- fluorinated monoclinic HfO2(001) with 7.6 × 10¹⁴ bridging F atoms/cm², O atom (bonded to Ru, and to Hf of the surface) of intact adsorbed RuO4, coverage 0.95 per nm²: PBEsol ΔSCF on r2SCAN+rVV10 geometries (remark: not checked against measurements; one of several forms of this termination; the surface is metastable, as it has a lower form; less sure, as electrons probably drifted into a level that the hole pulls down) O 1s binding energy shift relative to O bonded to Ru in gas-phase RuO4 -1.10 eV
- Si4O5N2 on Si(001), O atom (bonded to 3 Si at 1.75 to 1.92 Å; 4.7 Å from the defect's centre; 0.7 Å into the amorphous Si4O5N2 from the interface) at an N vacancy (charge +1; 1.6 Å into the amorphous Si4O5N2 from the interface) in a stack: HSE06 ΔSCF (remark: atoms' shifts narrowly missed their lab check; one small model of the interface) O 1s binding energy shift with respect to the same atom without the defect 2.17 eV
- amorphous HfO2 film on amorphous Al2O3, O atom (bonded to 3 Al at 1.76 to 1.83 Å; 2.5 Å from the defect's centre; 3.8 Å into the amorphous Al2O3 from the other interface) at an O vacancy (charge +2; 5.1 Å into the amorphous Al2O3 from the interface) in a stack: PBEsol ΔSCF on HSE06 geometries (remark: atoms' shifts narrowly missed their lab check; one small model of the interface; includes a wider rearrangement of the stack) O 1s core-electron binding energy shift (ΔCEBE), zeroed at the interior average of the amorphous Al2O3 film without the defect 0.46 eV, initial-state part of ΔEB(O 1s) w.r.t. the mean EB of interior sites in amorphous Al2O3 with the defect absent 0.25 eV, O 1s final-state shift, referenced to the mean peak position in the interior of the pristine amorphous Al2O3 0.21 eV
- amorphous Ta2O5 sandwiched between TiN(001) electrodes with 5.2 additional O atoms/nm², O atom (bonded to 2 Ta at 1.90 to 2.05 Å with an angle of 130°; 1.8 Å from the defect's centre; 3.2 Å into the amorphous Ta2O5 from the electrode's outer plane) at an O vacancy (1.9 Å into the amorphous Ta2O5 from the electrode's outer plane) in a stack: LAK ΔSCF on r2SCAN geometries (remark: atoms' shifts narrowly missed their lab check; one small model of the interface; a lower structure may be missing; the shift's zero is unsure by a few tenths of an eV) O 1s CLS vs. the mean BE 3–5.5 Å from the metal in defect-free a-Ta2O5 -0.23 eV
- amorphous In-Ga-Zn oxide (In:Ga:Zn = 4:2:3), O atom (neighbours Ga at 1.94 Å (which has 3 O), Zn at 2.03 Å (4 O), In at 2.19 Å (5 O), In at 2.25 Å (6 O); 3.37 Å from the defect) at an O vacancy holding one H (charge -1; as H on metal; the missing O was bonded to 1 In, 1 Ga and 2 Zn; nearest metals Zn at 1.6 Å, Ga at 1.7 Å, Zn at 2.0 Å, In at 2.6 Å and Zn at 3.2 Å): LAK ΔSCF on r2SCAN geometries (remark: not checked against measurements; a learned potential made the glass; it may ionize in a larger cell; metals trap two of the electrons, and in HSE06 such forms are almost never as stable as charge +1; without the cell's charged background, about 0.2 eV higher per unit of positive charge) O 1s core-level binding energy shift relative to the O average in the defect-free film 0.10 eV
- rutile titanium(IV) oxide (space group P4_2/mnm, no. 136), Cr-for-Ti substitution, charge +2, atom: O with 1 Cr at 1.69 Å and 2 Ti at 2.16 to 2.22 Å, 1.7 Å from the defect: PBEsol ΔSCF on r2SCAN geometries (remark: such values missed their lab check; less sure, as charge may have moved towards the hole) change in oxygen 1s binding energy from its perfect-crystal value 0.66 eV
- In-Zn-O in the amorphous phase (In:Zn at. ratio 2:1), O atom (neighbours In at 2.09 Å (which has 5 O), In at 2.16 Å (5 O), In at 2.23 Å (5 O), In at 2.25 Å (6 O); 2.48 Å from the defect) at an O vacancy holding one H (charge +1; as H on metal; the missing O was bonded to 3 In and 1 Zn; nearest metals Zn at 2.0 Å, In at 2.1 Å, In at 2.2 Å, In at 2.8 Å and In at 3.5 Å): r2SCAN ΔSCF (remark: not checked against measurements; a learned potential made the glass; without the cell's charged background, about 0.2 eV higher per unit of positive charge) O 1s core-level binding energy shift relative to the O average in the defect-free film 0.58 eV
- amorphous Al2O3 film on amorphous In3GaZn2O8, O atom (bonded to 2 Al at 1.93 to 1.98 Å, 1 Zn at 1.98 Å and 1 In at 2.18 Å; 3.0 Å from the defect's centre; 0.5 Å into the amorphous In3GaZn2O8 from the interface) at an In vacancy with added H (charge -2; 2.3 Å into the amorphous In3GaZn2O8 from the interface) in a stack: r2SCAN ΔSCF on HSE06 geometries (remark: atoms' shifts narrowly missed their lab check; one small model of the interface; includes a wider rearrangement of the stack; atoms move off their sites) O 1s binding energy shift with respect to the same atom without the defect -0.18 eV